Simulation summary

- 5-layer stack of BN in Ab Bc Cb Ac Ca stacking, sites lettered from the bottom, anions in capitals: r2SCAN+rVV10 (remark: not checked against measurements) conduction band minimum relative to the vacuum above (at M) -1.368 eV, share of the conduction band minimum on layer 1 from the bottom 8 %, share of the conduction band minimum on layer 2 from the bottom 36 %, share of the conduction band minimum on layer 3 from the bottom 38 %, share of the conduction band minimum on layer 4 from the bottom 15 %, share of the conduction band minimum on layer 5 from the bottom 2 %
- 5-layer stack of WS2 in AbA CaC BcB CbC BcB stacking, sites lettered from the bottom, anions in capitals: r2SCAN+rVV10 (remark: not checked against measurements) conduction band minimum relative to the vacuum above (at 0.53 of the way from Γ to K) -4.074 eV, share of the conduction band minimum on layer 1 from the bottom 2 %, share of the conduction band minimum on layer 2 from the bottom 11 %, share of the conduction band minimum on layer 3 from the bottom 34 %, share of the conduction band minimum on layer 4 from the bottom 38 %, share of the conduction band minimum on layer 5 from the bottom 15 %
- 5-layer stack of WSe2 in AbA BcB CbC BcB AbA stacking, sites lettered from the bottom, anions in capitals: r2SCAN+rVV10 (remark: not checked against measurements) conduction band minimum relative to the vacuum above (at 0.53 of the way from Γ to K) -3.796 eV, share of the conduction band minimum on layer 1 from the bottom 9 %, share of the conduction band minimum on layer 2 from the bottom 24 %, share of the conduction band minimum on layer 3 from the bottom 34 %, share of the conduction band minimum on layer 4 from the bottom 24 %, share of the conduction band minimum on layer 5 from the bottom 9 %